{"compound": "Li3Co(CO3)(PO4)", "space_group": "P21/m", "method": "r2SCAN+U shifted to the HSE06 gap", "refractive index along the b axis at 589 nm": 1.60, "refractive index n at 28° from [100] (λ = 589 nm)": 1.66, "refractive index at 589 nm at 21° to the c axis": 1.69}
{"compound": "Sr2BiCrO6", "space_group": "C2/m", "method": "r2SCAN+U shifted to the HSE06 gap", "refractive index along the b axis at 589 nm": 2.36, "refractive index at 589 nm at 4° to the c axis": 2.40, "principal refractive index at 589 nm (axis close to the bc-plane normal)": 2.45}
{"compound": "KAuBr4", "space_group": "P21/c", "method": "r2SCAN+rVV10 shifted to the HSE06 gap", "refractive index along the a axis at 589 nm": 2.28, "refractive index along the b axis at 589 nm": 2.71, "RI (λ = 589 nm, ⊥ ab plane)": 2.81, "experimental value": "refractive index 2.18 (at 589 nm, middle principal value)"}
{"compound": "Ag3OsF8", "space_group": "P2", "method": "r2SCAN+rVV10 shifted to the HSE06 gap", "refractive index n at 29° from [100] (λ = 589 nm)": 1.87, "refractive index at 589 nm at 48° to the c axis": 2.14, "refractive index along the b axis at 589 nm": 2.39}
{"compound": "Na2CaZnAs2", "space_group": "Pmc21", "method": "r2SCAN shifted to the HSE06 gap", "refractive index along the a axis at 589 nm": 3.62, "refractive index along the b axis at 589 nm": 3.39, "refractive index for 589 nm light polarised parallel to the c-axis": 3.47}
{"compound": "K4Ge(P2S6)2", "space_group": "C2/c", "method": "r2SCAN+rVV10 shifted to the HSE06 gap", "refractive index along the b axis at 589 nm": 2.14, "index of refraction for 589 nm light polarized perpendicular to the bc-plane": 2.27, "refractive index for 589 nm light polarised parallel to the c-axis": 2.37}
{"compound": "BaDy2O4", "space_group": "Pnma", "method": "r2SCAN shifted to the HSE06 gap", "refractive index along the a axis at 589 nm": 1.98, "refractive index along the b axis at 589 nm": 2.00, "refractive index for 589 nm light polarised parallel to the c-axis": 1.98}
{"compound": "C9H13ClN2O2", "space_group": "P-1", "method": "r2SCAN+rVV10 shifted to the HSE06 gap", "refractive index n at 4° from [100] (λ = 589 nm)": 1.67, "n(589 nm, E nearly ⊥ ac)": 2.04, "refractive index at 589 nm at 14° to the c axis": 2.08}
{"compound": "C6H10CoO6", "space_group": "C2/c", "method": "r2SCAN+U+rVV10 shifted to the HSE06 gap", "refractive index for 589 nm light polarised parallel to the c-axis": 1.63, "refractive index along the b axis at 589 nm": 1.66, "index of refraction for 589 nm light polarized perpendicular to the bc-plane": 1.84}
{"compound": "FrAlPo2", "space_group": "C2/c", "method": "r2SCAN shifted to the HSE06 gap + spin-orbit coupling", "index of refraction for 589 nm light polarized perpendicular to the bc-plane": 2.78, "refractive index along the b axis at 589 nm": 3.05, "refractive index for 589 nm light polarised parallel to the c-axis": 3.17}
{"compound": "C18H12Br5Fe2N6S6", "space_group": "R3", "method": "r2SCAN+rVV10 shifted to the HSE06 gap", "real part of the refractive index at 589 nm with the electric field perpendicular to c": 1.93, "refractive index for 589 nm light polarised parallel to the c-axis": 2.04}
{"compound": "KTl2PaS4", "space_group": "P2/m", "method": "r2SCAN shifted to the HSE06 gap + spin-orbit coupling", "principal refractive index at 589 nm (axis close to the bc-plane normal)": 2.60, "refractive index along the b axis at 589 nm": 2.79, "refractive index at 589 nm at 7° to the c axis": 3.10}
{"compound": "Fe2AlO4", "space_group": "P4122", "method": "r2SCAN+U shifted to the HSE06 gap", "real part of the refractive index at 589 nm with the electric field perpendicular to c": 2.12, "refractive index for 589 nm light polarised parallel to the c-axis": 2.13}
{"compound": "C8H20BiCuI5N", "space_group": "P-1", "method": "r2SCAN shifted to the HSE06 gap + spin-orbit coupling", "n(589 nm, E nearly ⊥ ac)": 2.16, "refractive index at 589 nm at 21° to the c axis": 2.27, "refractive index n at 11° from [100] (λ = 589 nm)": 2.43}
{"compound": "KAsS3", "space_group": "P21", "method": "r2SCAN+rVV10 shifted to the HSE06 gap", "refractive index along the b axis at 589 nm": 2.34, "refractive index at 589 nm at 12° to the c axis": 2.47, "refractive index n at 21° from [100] (λ = 589 nm)": 2.75}
{"compound": "SrSc2Te4", "space_group": "Cmcm", "method": "r2SCAN+rVV10 shifted to the HSE06 gap", "refractive index along the a axis at 589 nm": 3.80, "refractive index along the b axis at 589 nm": 3.67, "refractive index for 589 nm light polarised parallel to the c-axis": 3.82}